Simulation summary

r²SCAN gives HfTaAlC in No. 187 (with the lattice vectors of TiTaAlC) a resistivity from phonons at 300 K (in the basal plane) of 19.72 μΩ cm, a resistivity from phonons at 300 K (along c) of 28.16 μΩ cm, an electron-phonon coupling constant λ of 0.303 and an electrons' mean free path at 300 K of 10.45 nm.